DFT results

According to HSE06 on r2SCAN+rVV10 geometries, rock-salt ZnO with 12.5% Sc substitution and 6.25% compensating cation vacancies (both per cation site) (zero pressure, one Zn$_{39}$Sc$_6$O$_{48}$ SQS) (remark: not checked against measurements) has a valence-band maximum relative to that of the wurtzite phase, aligned at the anions of 0.05 eV and an E$_{CBM}$ − E$_{CBM}$(wurtzite), aligned at the anions of 0.44 eV. According to HSE06 on r2SCAN+rVV10 geometries, rock salt GaN with Li on 12.5% of the cation sites and Ta on 12.5% of the cation sites (stress-free, one quasi-random Ga36Li6Ta6N48 cell) (remark: not checked against measurements) has a valence-band maximum relative to that of the wurtzite phase, aligned at the anions of -0.95 eV and an E$_{CBM}$ − E$_{CBM}$(wurtzite), aligned at the anions of 0.39 eV. According to HSE06 on r2SCAN+rVV10 geometries, Zn-W co-doped h-BN-like AlN (12.5% Zn, 4.17% W of cation sites), constrained to be planar (zero pressure, one Al$_{40}$Zn$_6$W$_2$N$_{48}$ SQS) (remark: not checked against measurements) has a valence-band maximum relative to that of the wurtzite phase, aligned at the anions of 0.70 eV and an E$_{CBM}$ − E$_{CBM}$(wurtzite), aligned at the anions of -0.06 eV. According to HSE06 on r2SCAN+rVV10 geometries, rock-salt AlN co-doped with 4.17 at.% Sr and 4.17 at.% Hf (cation basis) (zero pressure, one Al$_{44}$Sr$_2$Hf$_2$N$_{48}$ SQS) (remark: not checked against measurements) has a valence-band maximum relative to that of the wurtzite phase, aligned at the anions of 0.37 eV and an E$_{CBM}$ − E$_{CBM}$(wurtzite), aligned at the anions of -0.07 eV. According to HSE06 on r2SCAN+rVV10 geometries, layered hexagonal (held flat) AlN with Y on 16.7% of the cation sites, with the dopants filling whole columns along c (stress-free, Al40Y8N48 cell) (remark: not checked against measurements) has a valence-band maximum relative to that of the wurtzite phase, aligned at the anions of 1.39 eV and an E$_{CBM}$ − E$_{CBM}$(wurtzite), aligned at the anions of -0.41 eV. According to HSE06 on r2SCAN+rVV10 geometries, cubic (B1) ZnO with 8.33% Na on the cation sublattice and 4.17% compensating vacancies on the O sublattice (zero pressure, one Zn$_{44}$Na$_4$O$_{46}$ SQS) (remark: not checked against measurements) has a valence-band maximum relative to that of the wurtzite phase, aligned at the anions of -0.08 eV and an E$_{CBM}$ − E$_{CBM}$(wurtzite), aligned at the anions of 0.05 eV. According to HSE06 on r2SCAN+rVV10 geometries, rock-salt GaN co-doped with 16.7 at.% Li and 16.7 at.% Nb (cation basis) (zero pressure, one Ga$_{32}$Li$_8$Nb$_8$N$_{48}$ SQS) (remark: not checked against measurements) has a valence-band maximum relative to that of the wurtzite phase, aligned at the anions of -0.99 eV and an E$_{CBM}$ − E$_{CBM}$(wurtzite), aligned at the anions of 0.22 eV. At the HSE06 on r2SCAN+rVV10 geometries level, layered hexagonal (held flat) Al0.67Sc0.33N with Ca on 8.33% of the cation sites and Ti on 8.33% of the cation sites (stress-free, one quasi-random Al24Sc16Ti4Ca4N48 cell) (remark: not checked against measurements) shows a valence-band maximum relative to that of the wurtzite phase, aligned at the anions of 0.58 eV and an E$_{CBM}$ − E$_{CBM}$(wurtzite), aligned at the anions of -0.37 eV. At the HSE06 on r2SCAN+rVV10 geometries level, layered hexagonal (held flat) ZnO with Li on 16.7% of the cation sites and In on 16.7% of the cation sites (stress-free, one quasi-random Zn32Li8In8O48 cell) (remark: not checked against measurements) shows a valence-band maximum relative to that of the wurtzite phase, aligned at the anions of 0.26 eV and an E$_{CBM}$ − E$_{CBM}$(wurtzite), aligned at the anions of 0.11 eV. At the HSE06 on r2SCAN+rVV10 geometries level, Zn-Si co-doped h-BN-like Al$_{0.75}$Sc$_{0.25}$N (4.17% Zn, 4.17% Si of cation sites), constrained to be planar (zero pressure, one Al$_{32}$Sc$_{12}$Si$_2$Zn$_2$N$_{48}$ SQS) (remark: not checked against measurements) shows a valence-band maximum relative to that of the wurtzite phase, aligned at the anions of 0.88 eV and an E$_{CBM}$ − E$_{CBM}$(wurtzite), aligned at the anions of -0.17 eV. According to HSE06 on r2SCAN+rVV10 geometries, layered hexagonal (held flat) AlN with Be on 8.33% of the cation sites and Zr on 8.33% of the cation sites (stress-free, one quasi-random Al40Be4Zr4N48 cell) (remark: not checked against measurements) has a valence-band maximum relative to that of the wurtzite phase, aligned at the anions of 1.11 eV and an E$_{CBM}$ − E$_{CBM}$(wurtzite), aligned at the anions of 0.33 eV. According to HSE06 on r2SCAN+rVV10 geometries, sphalerite-type BeO with Mg occupying 16.7% of the cation sublattice (zero pressure, one Be$_{40}$Mg$_8$O$_{48}$ SQS) (remark: not checked against measurements) has a valence-band maximum relative to that of the wurtzite phase, aligned at the anions of -0.07 eV and an E$_{CBM}$ − E$_{CBM}$(wurtzite), aligned at the anions of -0.26 eV.